DFT results

At the r2SCAN level, a B-for-Si substitution in AgAlSiO4 in I-4 (1 in 5) shows a net spin moment of the cell of 1 μB and a largest spin moment on one atom of 0.137 μB.
At the PBEsol level, Ni substituting for Fe in FeSO4F in C2/c (1 in 4) (remark: not the ground state; doubtful: two programs disagree under PBEsol) shows a net spin moment of the cell of 16 μB.
At the r2SCAN level, a neutral O monovacancy (site 4 of 5) in ZnFePO5 in P-1 (32-atom cell) shows a net spin moment of the cell of 0.000 μB and a largest spin moment on one atom of 3.929 μB.
According to r2SCAN+D3(BJ)-ATM, Ag substituting for Ca (site 3 of 3) in CaGeO3 wollastonite in P-1 (1 in 6) has a net spin moment of the cell of 1 μB and a largest spin moment on one atom of 0.476 μB.
According to vdW-DF-C09, a Co-for-Ti substitution in TiS3 in P21/m (1 in 8) (remark: doubtful: the moment doesn't fit the electron count, so bands are partly filled on this k-mesh) has a net spin moment of the cell of 0.740 μB and a largest spin moment on one atom of 0.346 μB.
According to optB88-vdW, F substituting for O (site 3 of 3) in La2CrO6 in C2/c (1 in 24) has a net spin moment of the cell of 1 μB and a largest spin moment on one atom of 0.717 μB.
According to r2SCAN, a neutral Co monovacancy (next to 5 Fe and 3 Ge) in Fe2Co3Ge in P-3m1 (36-atom cell) has a net spin moment of the cell of 62.99 μB and a largest spin moment on one atom of 3.175 μB.
According to WC, a neutral I vacancy (site 2 of 5) in Cs2Hg3I8 in Cm (26-atom cell) has a net spin moment of the cell of 1 μB and a largest spin moment on one atom of 0.465 μB.
According to r2SCAN, a Se-for-N substitution in CuBC4N4 in P-43m (12.5% Se) has a net spin moment of the cell of 1 μB and a largest spin moment on one atom of 0.379 μB.
At the r2SCAN+rVV10 level, an In-for-Cd substitution in Cd2SnBr6 in C2/m (1 in 8) shows a net spin moment of the cell of 1 μB and a largest spin moment on one atom of 0.389 μB.
According to optB86b-vdW, an As-for-O substitution (site 7 of 8) in AgNb3O8 in Cm (1 in 24) (remark: doubtful) has a net spin moment of the cell of 0.003 μB and a largest spin moment on one atom of 0.001 μB.
At the PBEsol+U level, a neutral F monovacancy in HfVF6 in Fm-3m (32-atom cell) shows a net spin moment of the cell of 13 μB and a largest spin moment on one atom of 2.524 μB.
At the HSE06 level, a neutral Cl interstitial in Fr2MoOCl5 in I4mm (36-atom cell) (remark: doubtful) shows a net spin moment of the cell of 5 μB.
According to r2SCAN, a neutral Mg monovacancy (next to 3 S and 1 Se) in Mg2Cd5S5Se2 in Cm (28-atom cell) (remark: doubtful: the moment doesn't fit the electron count, so bands are partly filled on this k-mesh) has a net spin moment of the cell of 1.392 μB and a largest spin moment on one atom of 0.304 μB.
At the LDA level, Sb substituting for Sn in CaLaAuSn in F-43m (1 in 8) (remark: doubtful) shows a net spin moment of the cell of 0.004 μB and a largest spin moment on one atom of 0.000 μB.
According to r2SCAN+D3(BJ)-ATM, a C-for-N substitution (site 3 of 4) in Y3Sc3In2N8 in R-3m (1 in 24) has a net spin moment of the cell of 1 μB and a largest spin moment on one atom of 0.479 μB.
According to r2SCAN+rVV10, a Sb-for-Fe substitution in K2FeGeTe4 in I-42m (1 in 4) has a net spin moment of the cell of 11 μB and a largest spin moment on one atom of 3.441 μB.
At the r2SCAN+D3(BJ)-ATM level, a neutral vanadium monovacancy in SrV2O5 in P21/m (32-atom cell) (remark: doubtful: the run may have ended in a false, metastable or unconverged electronic or spin state) shows a net spin moment of the cell of 3 μB and a largest spin moment on one atom of 0.731 μB.
According to HISS, a S-for-O substitution in Ba2UCoO6 in Fm-3m (1 in 24) has a net spin moment of the cell of 10 μB and a largest spin moment on one atom of 2.601 μB.
At the PBEsol+D3(BJ) level, a neutral Cl monovacancy in Na2H4AlO4Cl in P4/nmm (48-atom cell) shows a net spin moment of the cell of 0.997 μB and a largest spin moment on one atom of 0.026 μB.
According to r2SCAN, an Al-for-Ge substitution (site 2 of 2) in ordered Sn0.25Ge0.5Si0.25Se2 in P2 (1 in 8) (remark: doubtful: the moment doesn't fit the electron count, so bands are partly filled on this k-mesh) has a net spin moment of the cell of 0.826 μB and a largest spin moment on one atom of 0.068 μB.
According to r2SCAN+D3(BJ), a neutral Ga vacancy (site 1 of 2) in Ga2AlN3 in C2221 (48-atom cell) has a net spin moment of the cell of 3 μB and a largest spin moment on one atom of 0.541 μB.
According to r2SCAN+D3(BJ)-ATM, a neutral Zn antisite on the Br site in a sheet of ZnBr2 (36-atom cell) has a net spin moment of the cell of 1 μB and a largest spin moment on one atom of 0.125 μB.
According to PBEsol, a neutral Cl vacancy in Cs2TeCl4I2 in I4/mmm (36-atom cell) has a net spin moment of the cell of 1 μB and a largest spin moment on one atom of 0.328 μB.
At the PBEsol level, a Pt-for-Ti substitution in Tl2InTiCl6 in R-3 (1 in 4) (remark: doubtful) shows a net spin moment of the cell of 1.908 μB.
According to PBEsol, a Ge-for-O substitution (site 3 of 4) in NbVO5 in Pnma (1 in 20) (remark: doubtful: the moment doesn't fit the electron count, so bands are partly filled on this k-mesh) has a net spin moment of the cell of 1.567 μB and a largest spin moment on one atom of 0.670 μB.
At the rVV10 level, a Br-for-S substitution in orthorhombic SiS2 (1 in 32) shows a net spin moment of the cell of 1 μB and a largest spin moment on one atom of 0.134 μB.
At the TASK level, Al substituting for Zn (site 2 of 3) in Mg2Zn5O7 in R-3m (20% Al) (remark: doubtful) shows a net spin moment of the cell of 0.101 μB and a largest spin moment on one atom of 0.033 μB.
According to PBEsol, B substituting for C in MnHgC4N4Se4 in I-4 (1 in 8) has a net spin moment of the cell of 9 μB and a largest spin moment on one atom of 3.835 μB.
According to EV93, a Co-for-Ge substitution in MgGeAs2 in I-42d (1 in 10) has a net spin moment of the cell of 0.995 μB and a largest spin moment on one atom of 1.073 μB.
At the BLYP level, a Ge-for-Au substitution (site 1 of 2) in KAuCl4 in P21/c (1 in 4) shows a net spin moment of the cell of 1 μB and a largest spin moment on one atom of 0.390 μB.
According to r2SCAN+rVV10, Mn substituting for Si (site 1 of 7) in 21R-SiC in R3m (14.3% Mn) has a net spin moment of the cell of 2.951 μB and a largest spin moment on one atom of 2.749 μB.